DFT results

Task: estimate the r2SCAN+U shifted to the HSE06 gap result for rhombohedral RbRa₂Ni₂F₉ (R3m).
Answer: onset of direct absorption at 1 per μm 6.42 eV, computed onset above band gap 0.06 eV, onset of direct absorption at 10 per μm 6.74 eV, direct absorption at 589 nm 0.00 per μm and efficiency of an ideal solar cell 0.5 μm thick by direct absorption 0.0 %

Q: What does r2SCAN give for triclinic Ag₂Zn₂F₇ (P-1)?
A: The electron effective mass is 5.60 m_e.